| compound | functional | TS C···H distance (bond cleavage) [angstrom] | ν_imag of the transition state (magnitude, slab frozen) [cm^-1] | net Bader charge of the adsorbate at the transition state [e] | zero-point energy contribution to the forward activation barrier [eV] |
|---|---|---|---|---|---|
| CH3NH2(ads) → CH2NH2(ads) + H(ads) on the Ru(0001) surface | rev-vdW-DF2 | 1.51 | 990 | -0.02 | -0.17 |